- bare monoclinic ZrO2(-111), top Zr atom (originally bonded to 6 O) carrying 1 CF3COO (the surface has 1 H on its O atoms), 1.33 nm² cell: r²SCAN+rVV10 Bader charge of the Zr atom 2.72 e, total Bader charge of the ligands -0.78 e, outward displacement of the Zr atom 0.04 Å, length of the Zr atom's shortest bond to the surface 2.08 Å, number of the Zr atom's remaining bonds to the surface 6